[rev-vdW-DF2] orthorhombic Sn2ScTaO6 [#25]: formation enthalpy = -2.51 eV atom⁻¹
[r²SCAN] trigonal In3P2Sb [#156] (remark: doubtful: it includes the strain energy of another functional's geometry): formation enthalpy = -0.27 eV atom⁻¹
[PET-OMAD-S (machine-learned potential)] tetragonal LiAg3Cl2Br2 [#99]: formation enthalpy = -0.73 eV atom⁻¹
[optB88-vdW] rhombohedral RhIrNiAl [#160]: formation enthalpy = -0.25 eV atom⁻¹
[GGA-PBEsol] tetragonal K2HgF4 [#139]: formation enthalpy = -2.16 eV atom⁻¹
[MACE-MPA-0 (machine-learned potential)] CaAuAs [P63/mmc]: formation enthalpy = -0.87 eV atom⁻¹
[GGA-PBE] tetragonal RuIrGeSi [#99]: formation enthalpy = -0.28 eV atom⁻¹
[r²SCAN] GeSiO4 [P21] (remark: doubtful: it includes the strain energy of another functional's geometry): formation enthalpy = -2.37 eV atom⁻¹
[GGA-PBEsol] Mg3Zn3S5Se [P3m1]: formation enthalpy = -0.97 eV atom⁻¹
[SevenNet-l3i5 (machine-learned potential)] rhombohedral ordered InGa0.5Al0.5S3 [#146]: formation enthalpy = -0.63 eV atom⁻¹
[r²SCAN] trigonal ordered Sn1.5Ge0.5C [#156]: formation enthalpy = 0.67 eV atom⁻¹
[SCAN] rhombohedral ZrTaW2N4 [#166] (remark: doubtful: it includes the strain energy of another functional's geometry): formation enthalpy = -0.56 eV atom⁻¹